Computed values

Within HSE06 on r²SCAN geometries, an In atom (bonded to 5 O and 1 H; to 6 O without the defect; 1.95 Å from the defect) at an O vacancy holding one H (charge +1; as H on metal; the missing O was bonded to 2 In and 1 Zn; nearest metals Zn at 1.8 Å, In at 2.0 Å, In at 2.3 Å, In at 3.3 Å and Zn at 3.5 Å) in a-InGaZnO (In:Ga:Zn = 2:1:3) (remark: such values missed their lab check, which had only other elements; a learned potential made the glass) is found to have a C_Q (e²qQ/h) of ¹¹⁵In of 241 MHz.
An In atom (bonded to 6 O at 2.12 to 2.58 Å) in a-InGaZnO (In:Ga:Zn = 5:1:3) (defect-free quenched configuration #3) was studied in HSE06 on r²SCAN geometries (remark: such values missed their lab check, which had only other elements; a learned potential made the glass), where its C_Q (e²qQ/h) of ¹¹⁵In equals 187 MHz.
Within r²SCAN with semicore states, an In atom (bonded to 5 O at 2.06 to 2.45 Å) in low-density amorphous structure of InGaZnO4 at 5.24 grams per cubic centimetre (defect-free quenched configuration #1) (remark: such values missed their lab check, which had only other elements; a learned potential made the glass; the sign means little, as η is near 1) is found to have a C_Q (e²qQ/h) of ¹¹⁵In of -248 MHz.
Within HSE06 on r²SCAN geometries, an In atom (bonded to 5 O and 1 H; to 6 O without the defect; 2.02 Å from the defect) at an O vacancy holding one H (charge +1; as H on metal; the missing O was bonded to 3 In; nearest metals In at 2.0 Å, In at 2.0 Å, In at 2.2 Å, Ga at 3.5 Å and Zn at 3.7 Å) in amorphous In-Ga-Zn oxide (In:Ga:Zn = 3:1:2) (remark: such values missed their lab check, which had only other elements; a learned potential made the glass; the sign means little, as η is near 1) is found to have a C_Q (e²qQ/h) of ¹¹⁵In of 122 MHz.
An In atom (bonded to 5 O; 3.06 Å from the defect) at an O vacancy holding one H (charge +1; as H on metal; the missing O was bonded to 2 In and 1 Zn; nearest metals In at 1.8 Å, Zn at 1.9 Å, In at 2.1 Å, In at 3.3 Å and Zn at 3.4 Å) in a-InGaZnO (In:Ga:Zn = 3:1:1) was studied in r²SCAN (remark: such values missed their lab check, which had only other elements; a learned potential made the glass; includes a lasting rearrangement of the glass; the sign means little, as η is near 1), where its C_Q (e²qQ/h) of ¹¹⁵In equals -96 MHz and its quadrupolar asymmetry equals 0.96.
An In atom (neighbours O at 2.00, 2.05, 2.07 and 2.11 Å; nearest metal In at 3.16 Å; 2.55 Å from the defect) at interstitial H (charge +1; as a hydroxyl; nearest metals In at 2.6 Å, In at 2.7 Å, Ga at 2.8 Å, In at 2.8 Å and Ga at 2.9 Å) in In-Ga-O in the amorphous phase (In:Ga at. ratio 1:1) was studied in HSE06 on r²SCAN geometries (remark: such values missed their lab check, which had only other elements; a learned potential made the glass), where its C_Q (e²qQ/h) of ¹¹⁵In equals 317 MHz and its quadrupolar asymmetry equals 0.45.
An In atom (bonded to 6 O; 3.57 Å from the defect) at interstitial H (charge -1; as H on metal; nearest metals In at 1.8 Å, Zn at 2.3 Å, In at 2.8 Å, Zn at 3.0 Å and Zn at 3.1 Å) in a-InGaZnO (In:Ga:Zn = 4:2:3) was studied in LAK on r²SCAN geometries (remark: such values missed their lab check, which had only other elements; a learned potential made the glass; usually not the lowest form at this charge), where its C_Q (e²qQ/h) of ¹¹⁵In equals -93 MHz.
An In atom (bonded to 5 O at 2.06 to 2.20 Å) in In2O3 with an amorphous structure (defect-free quenched configuration #4) was studied in LAK on r²SCAN geometries (remark: such values missed their lab check, which had only other elements; a learned potential made the glass), where its C_Q (e²qQ/h) of ¹¹⁵In equals -68 MHz.
Within r²SCAN, an In atom (with a share of the trapped electrons; neighbours O at 2.16, 2.27, 2.35 and 2.45 Å; nearest metal In at 2.91 Å; 2.9 Å from the defect) at interstitial H (charge -1; as a hydroxyl; nearest metals Zn at 2.4 Å, Ga at 2.9 Å, In at 2.9 Å, In at 2.9 Å and In at 3.0 Å) in a-InGaZnO (In:Ga:Zn = 2:1:1) (remark: such values missed their lab check, which had only other elements; a learned potential made the glass; it may ionize in a larger cell; metals trap two of the electrons, and in HSE06 such forms are almost never as stable as charge +1) is found to have a C_Q (e²qQ/h) of ¹¹⁵In of -296 MHz and a quadrupolar asymmetry of 0.34.
Within LAK on r²SCAN geometries, an In atom (bonded to 5 O at 2.04 to 2.27 Å) in a-InGaZnO (In:Ga:Zn = 1:3:2) (defect-free quenched configuration #4) (remark: such values missed their lab check, which had only other elements; a learned potential made the glass) is found to have a C_Q (e²qQ/h) of ¹¹⁵In of -152 MHz.
An In atom (bonded to 6 O; 3.39 Å from the defect) at an O vacancy (charge +2; the missing O was bonded to 1 In and 3 Zn; nearest metals Zn at 2.3 Å, Zn at 2.3 Å, Zn at 2.5 Å, In at 2.5 Å and Zn at 3.0 Å) in In-Zn-O in the amorphous phase (In:Zn at. ratio 1:1) was studied in LAK on r²SCAN geometries (remark: such values missed their lab check, which had only other elements; a learned potential made the glass), where its C_Q (e²qQ/h) of ¹¹⁵In equals 226 MHz.
An In atom (bonded to 5 O; 3.93 Å from the defect) at an O vacancy holding two H (charge +2; as one H on metal and a hydroxyl; the missing O was bonded to 2 In, 1 Ga and 1 Zn; nearest metals In at 2.1 Å, Zn at 2.2 Å, In at 2.2 Å, Ga at 2.4 Å and Ga at 3.7 Å) in a-InGaZnO (In:Ga:Zn = 10:1:1) was studied in r²SCAN (remark: such values missed their lab check, which had only other elements; a learned potential made the glass), where its C_Q (e²qQ/h) of ¹¹⁵In equals 183 MHz and its quadrupolar asymmetry equals 0.45.
Within r²SCAN, an In atom (bonded to 6 O; 2.55 Å from the defect) at interstitial H (charge -1; as a hydroxyl; nearest metals Zn at 2.1 Å, In at 2.5 Å, In at 2.5 Å, In at 2.6 Å and In at 3.2 Å) in In-Zn-O in the amorphous phase (In:Zn at. ratio 5:1) (remark: such values missed their lab check, which had only other elements; a learned potential made the glass; it may ionize in a larger cell; metals trap two of the electrons, and in HSE06 such forms are almost never as stable as charge +1) is found to have a C_Q (e²qQ/h) of ¹¹⁵In of 317 MHz and a quadrupolar asymmetry of 0.34.
Within HSE06 on r²SCAN geometries, an In atom (bonded to 5 O; to 6 O without the defect; 3.95 Å from the defect) at an O vacancy (charge +2; the missing O was bonded to 1 In, 1 Ga and 2 Zn; nearest metals Zn at 2.4 Å, In at 2.4 Å, Zn at 2.6 Å, Ga at 2.8 Å and Ga at 3.6 Å) in a-InGaZnO (In:Ga:Zn = 1:1:2) (remark: such values missed their lab check, which had only other elements; a learned potential made the glass; includes a lasting rearrangement of the glass) is found to have a C_Q (e²qQ/h) of ¹¹⁵In of -204 MHz.
An In atom (bonded to 6 O at 2.07 to 2.59 Å) in a-InGaZnO (In:Ga:Zn = 2:2:1) (defect-free quenched configuration #2) was studied in r²SCAN (remark: such values missed their lab check, which had only other elements; a learned potential made the glass), where its C_Q (e²qQ/h) of ¹¹⁵In equals 250 MHz and its quadrupolar asymmetry equals 0.83.
Within LAK on r²SCAN geometries, an In atom (bonded to 6 O; 3.90 Å from the defect) at an O vacancy holding one H (charge +1; as H on metal; the missing O was bonded to 1 In and 2 Zn; nearest metals Zn at 1.9 Å, In at 2.0 Å, Zn at 2.0 Å, In at 3.2 Å and Zn at 3.3 Å) in In-Zn-O in the amorphous phase (In:Zn at. ratio 1:2) (remark: such values missed their lab check, which had only other elements; a learned potential made the glass) is found to have a C_Q (e²qQ/h) of ¹¹⁵In of -119 MHz.